amorphous gallium-zinc oxide (1:5 Ga:Zn), O atom (bonded to 4 Zn; 2.45 Å from the defect) at interstitial H (charge -1; as a hydroxyl; nearest metals Zn at 2.3 Å, Zn at 2.3 Å, Ga at 2.4 Å, Zn at 2.4 Å and Zn at 2.6 Å) by r2SCAN (remark: not checked against measurements; a learned potential made the glass; it may ionize in a larger cell; metals trap two of the electrons, and in HSE06 such forms are almost never as stable as charge +1; without the cell's charged background, about 0.2 eV higher per unit of positive charge; with the core hole its sign may differ) → initial-state O 1s binding-energy shift (relative to its element's mean in the defect-free film) -0.32 eV, initial-state O 1s binding-energy shift (relative to the same atom without the defect) -0.24 eV